DFT results

wurtzite aluminum nitride (space group P63mc, No. 186), Ca–Ge complex (CaAl–GeAl), charge +1, spin 1/2, about C1 symmetry, nucleus: Al with 4 N at 1.86 to 1.94 Å, 1.94 Å from the atom with the most spin | PBEsol on HSE06 geometries (remark: the isotropic part lacks core polarization) | isotropic hyperfine parameter a for ²⁷Al -15.5 MHz | ²⁷Al dipolar hyperfine coupling b (A_∥ = a_iso + 2b) 0.67 MHz
indium(III) oxide (space group Ia-3, No. 206), bixbyite-type, (011)[11-1] shear, remaining stresses relaxed | GGA-PBEsol | shear component of the Cauchy stress at an imposed shear strain of 1.4% 0.83 GPa | shear component of the Cauchy stress at an imposed shear strain of 3.5% 2.10 GPa | shear component of the Cauchy stress at an imposed shear strain of 7% 4.15 GPa | shear component of the Cauchy stress at an imposed shear strain of 10.5% 6.15 GPa | shear component of the Cauchy stress at an imposed shear strain of 14% 8.04 GPa | shear component of the Cauchy stress at an imposed shear strain of 17.5% 9.72 GPa
monolayer HfSe2 on a polar monolayer of α-In2Se3-type In2Te3, 2×2 on √3×√3 cells, rotated by 30°, the polar layer strained to fit, the polar layer's dipole away from HfSe2, which lies on its sixfold side | r²SCAN+rVV10 (remark: not checked against measurements) | binding energy per area between adjacent layers 13.27 meV/Å² | interlayer separation measured between the facing planes of atoms 3.540 Å | change in electrostatic potential from the vacuum below to the vacuum above -1.054 V | electron transfer to HfSe2 from the polar layer 1.41 ×10¹² cm⁻²
aqueous oxidation of the Ge-H bond in GeH3-H by H2O2 with HF, one-step oxidation by 1 molar preassociated etchant with 3 added explicit waters | r²SCAN-D4/SMD//B3LYP-D4 (remark: this method missed its lab check; B3LYP-D4 and ωB97M-V disagree, so the saddle may be misplaced; ωB97M-V's barriers for Ge and SiGe are far above those from measured etch rates) | Gibbs free energy barrier at 25 °C (largest rise from the reactants or any preceding minimum) 85.7 kJ/mol | common logarithm of the transition-state theory (TST) rate per bond per second with 1 molar pre-associated etchant at 25 °C -2.2
Ga-Zn-O in the amorphous phase (Ga:Zn at. ratio 2:1), Ga atom (bonded to 4 O at 1.82 to 1.90 Å), pristine structure from quench run 3 | LAK on r²SCAN geometries (remark: such values missed their lab check; a learned potential made the glass) | ⁷¹Ga C_Q -16.5 MHz
homogeneous gas-phase protolytic reaction between Mo(NH2)2F4 and NH3 producing Mo(NH2)3F3 and HF | transition-state theory with Eckart tunneling on PBE0-D3(BJ)//ωB97X-D3(BJ) (remark: the same calculation in ωB97M-V missed its lab check on rates) | log10 rate constant (cm3 molecule-1 s-1, 100 °C, high-P limit) -21.1 | log10 rate constant (cm3 molecule-1 s-1, 200 °C, high-P limit) -19.5 | log10 rate constant (cm3 molecule-1 s-1, 300 °C, high-P limit) -18.5 | log10 rate constant (cm3 molecule-1 s-1, 400 °C, high-P limit) -17.7
the gas-phase dissociative ionization e⁻ + Te(NHMe)(NEtMe) → Te(NEtMe)⁺ + NHMe + 2 e⁻ | PBE0-D3(BJ)//ωB97X-D3(BJ) (remark: not checked against measurements; a ground state's spin is unsure) | thermochemical onset at 0 K 9.25 eV
clean Ru(0001), band of the antisymmetric C-H stretch of CH3 bonded to In (4 modes per cell) at the reacting site after the step InMe3 → InMe2* + Me*, supercell cross-section 1.0 nm² | r²SCAN+rVV10 (remark: such values missed their lab check in r2SCAN+rVV10; the product may have lower forms) | lower end of the band's harmonic frequency range 3117 cm-1 | maximum harmonic wavenumber among the band's modes 3124 cm-1